Computed values

formula & theory & remark & n-SBH [eV] & p-SBH [eV] \\
\hline
lanthanum aluminate (11-20) [R-3c] contacted by YbIn(110) [Pm-3m] & r2SCAN+rVV10 with HSE06 band edges & this method failed a lab check: a barrier's change between two metals on one substrate & 0.74 & 4.51 \\
gallium phosphide (110) with a Sc3Si5 overlayer & r2SCAN with HSE06 band edges & this method failed a lab check: a barrier's change between two contacts on one III–V crystal; this method failed a lab check: a barrier's change between two nitrides or other such compounds on Si or Ge & 0.98 & 1.25 \\